Calculated properties

Formula & Symmetry & Method & Calculated energy gap [eV] \\
\hline
Bi2Ge2O7 & C2/m & HSE06 & 3.2 \\